Within r2SCAN, a Zn atom (bonded to 4 O; 3.70 Å from the defect) at an O vacancy (charge +2; the missing O was bonded to 1 In, 1 Ga and 2 Zn; nearest metals Zn at 2.2 Å, In at 2.5 Å, Ga at 2.7 Å, Zn at 3.0 Å and In at 3.5 Å) in amorphous InGaZnO₄ quenched at 3 K/ps (remark: not checked against measurements; a learned potential made the glass; includes a lasting rearrangement of the glass; without the cell's charged background, about 0.2 eV higher per unit of positive charge; with the core hole its sign may differ) is found to have an initial-state Zn 1s core-level shift (CLS) from the mean Zn binding energy in the defect-free film of 0.25 eV and an initial-state Zn 1s core-level shift (CLS) from the same atom's binding energy in the pristine structure of 0.11 eV.
Within r2SCAN, a Zn atom (bonded to 5 O; 3.77 Å from the defect) at interstitial H (charge -1; as a hydroxyl; nearest metals Zn at 2.5 Å, Zn at 2.5 Å, Zn at 2.5 Å, Zn at 2.6 Å and Zn at 3.1 Å) in amorphous In-Ga-Zn oxide (In:Ga:Zn = 1:1:4) (remark: not checked against measurements; a learned potential made the glass; metals trap two of the electrons, and in HSE06 such forms are almost never as stable as charge +1; without the cell's charged background, about 0.2 eV higher per unit of positive charge; with the core hole its sign may differ) is found to have an initial-state Zn 1s core-level shift (CLS) from the mean Zn binding energy in the defect-free film of -0.29 eV and an initial-state Zn 1s core-level shift (CLS) from the same atom's binding energy in the pristine structure of -0.01 eV.